DFT results

Crystal & Space group & System & Functional & Remark & Result \\
\hline
Sb_Zr in ZrSi2(021) (Si-terminated, site depth 4.3 Å) & - & axes c < a < b & rev-vdW-DF2 & this method missed its lab check on pure metals & formation energy of substitutional Sb at the Zr site relative to SbH3(g) − 3/2 H2(g) and Zr(s) 3.60 eV \\
HfAl & Cmcm & antisite disorder, long-range order parameter 0.00, where 1 is ordered and 0 random & DFT (PBEsol) & the lattice partly rebuilt itself on relaxing; a cell changed shape, which a film might not allow & rms displacement u_rms of atoms from their lattice sites 0.71 Å; largest principal strain against the perfect crystal at equal volume (in any cell, uncertain by up to 2 points) 12.0 % \\
zinc-blende AlP & F-43m & titanium interstitial & r2SCAN with HSE06 band edges & a lower state may be missing & ZPL of the conduction-band-to-defect transition (initial charge state +2) 1.43 eV; E_rel (e⁻ capture at q = +2) 0.16 eV; mean phonon energy of the q → q − 1 electron-capture transition with q = +2 48 meV; lower bound on the electron–phonon coupling strength (Huang–Rhys S) for electron capture at defect charge +2 3.3; classical barrier for nonradiative electron capture in the +2 charge state 2.51 eV; emission linewidth at 300 K for electron capture by the +2 charge state 0.24 eV \\
zinc-blende GeSi & - & lanthanum on the germanium site, chemically ordered cell, 1E20 defects/cc, each of charge -1, La relaxes to a quasi-interstitial position next to its vacated site, carrier scattering of phonons omitted & r2SCAN + T-matrix and Boltzmann transport & this method missed its lab check on dopants that give free carriers; the real, disordered material conducts heat much less well; rough, as an atom is too loosely held to be harmonic & reduction in lattice thermal conductivity at 300 K 83 %; 1/κ_defective − 1/κ_pristine at 300 K 39 m K/kW \\
SiHI* dissociation to SiH* + I* on the CoSi(100) surface exposing both Co and Si & - & - & rev-vdW-DF2 & this method missed its lab check; a bond is so stretched that an adsorbate may be little more than its pieces & energy barrier for the surface reaction from the adsorbed initial state 0.23 eV \\
amorphous InGaZnO4 with a low mass density of 5.24 g cm⁻³ & - & O atom (bonded to 2 Ga and 1 Zn at 1.79 to 1.91 Å), non-defective cell, melt-quench realization 3 & HSE06 on r2SCAN geometries & such values missed their lab check; a learned potential made the glass & NQCC C_Q for ¹⁷O 3.79 MHz \\
the gas-phase reaction ZrCl4(NCMe) → ZrCl4 + MeCN & - & NCMe: acetonitrile & ωB97M(2)//PBE0-D3(BJ) & not checked against measurements & bond dissociation enthalpy at 298 K 68.1 kJ mol⁻¹ \\
Ru(0001) surface covered by disordered RuO2 with 3.8 OH/nm² (Ru native-oxide model) & - & full inhibitor layer of acetic acid (bound by AcOH + OH* → C2H3O2* + H2O), supercell area 1.57 nm², surface density 3.8 molecules per nm² & RPBE//r2SCAN+rVV10 & r2SCAN+rVV10 missed its lab check on layers' densities and losses; its electronic state is in doubt; one patch of a glass that a learned potential made; sensitive to the site & reaction energy per molecule, averaged over the layer 0.14 eV; energy change on re-adsorption of the most loosely bound inhibitor molecule 0.24 eV \\
aqueous reaction of water with the SiGe model cluster SiH(SiH3)2-GeH3 that breaks the Si–Ge bond & - & associative mechanism in pure water, 3 extra explicit H2O, alternative to the lowest-energy path found & r2SCAN-D4/SMD//B3LYP-D4 & this method missed its lab check; ωB97M-V's barriers for Ge and SiGe are far above those from measured etch rates & ΔG‡ at 25 °C (maximum rise in G from the reactants or any prior minimum) 121.0 kJ mol⁻¹ \\
phosphosilicate glass (PSG) with P:Si = 1:8 (Si32P4O74 model) & - & reaction P-O + HCl → P-Cl + H-O of one molecule with one P-O bond, typical-bond average, N = 3 & r2SCAN on r2SCAN+rVV10 geometries & the same calculation in r2SCAN+rVV10 missed its lab check on reaction energies; the glass is a bond-switching model & reaction energy ΔE referenced to the isolated molecule and the bare glass, negative if favorable 0.97 eV \\
gas-phase electron–BeF2 collision process yielding the BeF⁺ fragment ion, a neutral F atom and 2 free electrons & - & - & PBE0-D3(BJ)//ωB97X-D3(BJ) & not checked against measurements & minimum energy thermochemically required for the reaction at 0 K 16.11 eV \\
wurtzite ZnO & P63mc & Mg migration by the vacancy mechanism, path: the lowest for long-range travel within one plane, on Zn's site, paired with a vacancy of Zn, charge -2 & DFT (PBEsol) & not checked against measurements & activation energy for migration 0.98 eV \\
gaseous Te(SiMe3)F & - & name: fluoro(trimethylsilyl)tellurium & r2SCAN-D4//ωB97X-D3(BJ) & not checked against measurements & VIE 8.07 eV; adiabatic ionisation potential (AIP) 7.86 eV; vertical electron affinity (VEA) 0.64 eV; EA_ad (rearranged anion structure) 2.00 eV; vertical photodetachment energy of the anion in its rearranged form 3.25 eV \\
Si vacancy defect near the (110) Si/SiO2 interface & - & Si side of interface 1, 4.7 Å in, site bound to 4 Si & hybrid DFT (HSE06) & one site in one model; this method missed its lab check; includes rebonding & ε_vert(-1→-2) − EV(Si) 1.37 eV; relaxation energy after the vertical transition from charge -1 to -2 0.34 eV; ε_vert(-2→-1) − EV(Si) 0.68 eV; relaxation energy after the vertical transition from charge -2 to -1 0.35 eV; mass-weighted structural difference between the equilibrium geometries in charge states -1 and -2 7.5 amu^½ Å \\
antiparallel bilayer ZrSe2 with AbC AcB stacking & - & biaxially strained by -2%, stacking written from the bottom layer up, anion sites capitalized & rev-vdW-DF2 & not checked against measurements; rough, as the gap is nearly or fully closed & ΔV (top vacuum − bottom vacuum) 93.2 mV; interlayer C-mode frequency (rigid-layer approximation) 13.4 cm⁻¹; LB mode frequency (rigid-layer approximation) 32.5 cm⁻¹; average electrostatic potential at the top-layer atoms relative to the bottom-layer atoms 78.2 mV \\
YPt2Sn & P63/mmc & r²SCAN geometry & PBEsol + Boltzmann transport with a constant mean free path & the same calculation in r2SCAN missed its lab check; so anisotropic that a polycrystal's value can lie far from the mean & ordinary low-field Hall coefficient RH for B ∥ a at 295 K (negative for electrons) 1.93 ×10⁻¹⁰ m³/C; RH (ordinary, B → 0, B ∥ c, T = 295 K, negative if electron-like) 4.49 ×10⁻¹⁰ m³/C; ordinary Hall coefficient R0 in the weak-field limit at 295 K, averaged over directions (negative for electron-like carriers) 2.78 ×10⁻¹⁰ m³/C \\